With r²SCAN+rVV10, we obtain for α-PbO2-type TiO2 with 2 Al for Ti and 2 Cl for O in 8 formula units (lowest arrangement found, stress-free) (remark: this method missed its lab check; the α-PbO2-type cell is partly reconstructed; these methods wrongly put other TiO2 phases below rutile; the α-PbO2-type cell's phonons weren't tested) a ΔE vs. rutile of 17.1 meV per formula unit.

With HSE06 on r²SCAN+rVV10 geometries, we obtain for anatase TiO2 with 1 Gd for Ti and 1 F for O in 16 formula units (lowest arrangement found, stress-free) (remark: the same calculation in r2SCAN+rVV10 missed its lab check; the rutile cell can't hold a distortion that may lower it; the frozen 4f shell biases this method; these methods wrongly put other TiO2 phases below rutile) a ΔE vs. rutile of -103.0 meV per formula unit.

With LDA, we obtain for an anatase TiO$_{2}$ supercell of 16 formula units with 1 In and 1 P substituting for Ti (lowest in energy of the arrangements tried, cell shape and volume relaxed) (remark: the same calculation in r2SCAN+rVV10 missed its lab check; these methods wrongly put other TiO2 phases below rutile) a ΔE vs. rutile of -19.0 meV per formula unit.

Calculations on an anatase TiO$_{2}$ supercell of 16 formula units with 3 P and 1 Li substituting for Ti (lowest in energy of the arrangements tried, cell shape and volume relaxed) with r²SCAN+rVV10 (remark: this method missed its lab check; the rutile cell can't hold a distortion that may lower it; these methods wrongly put other TiO2 phases below rutile) yield a ΔE vs. rutile of 19.1 meV per formula unit.

Calculations on TiO$_{2}$:Mg,Sb (α-PbO$_{2}$ type, 2 Mg_Ti + 4 Sb_Ti per 12 f.u.) (lowest in energy of the arrangements tried, cell shape and volume relaxed) with PBEsol (remark: the same calculation in r2SCAN+rVV10 missed its lab check; these methods wrongly put other TiO2 phases below rutile; the α-PbO2-type cell's phonons weren't tested) yield a ΔE vs. rutile of 11.4 meV per formula unit.

Calculations on anatase TiO2 with 1 Nd for Ti and 1 Ta for Ti in 16 formula units (lowest arrangement found, stress-free) with r²SCAN+rVV10 (remark: this method missed its lab check; the rutile cell is partly reconstructed; the rutile cell can't hold a distortion that may lower it; these methods wrongly put other TiO2 phases below rutile) yield a ΔE vs. rutile of 8.2 meV per formula unit.

With HSE06 on r²SCAN+rVV10 geometries, we obtain for α-PbO$_{2}$-type TiO$_{2}$ with 1 Ce substituted for Ti per 16 formula units (fully relaxed) (remark: the same calculation in r2SCAN+rVV10 missed its lab check; the rutile cell can't hold a distortion that may lower it; these methods wrongly put other TiO2 phases below rutile; the α-PbO2-type cell's phonons weren't tested) a ΔE vs. rutile of -31.2 meV per formula unit.

With HSE06 on r²SCAN+rVV10 geometries, we obtain for anatase TiO2 with 1 In for Ti and 1 V for Ti in 16 formula units (lowest arrangement found, stress-free) (remark: the same calculation in r2SCAN+rVV10 missed its lab check; these methods wrongly put other TiO2 phases below rutile) a ΔE vs. rutile of -72.4 meV per formula unit.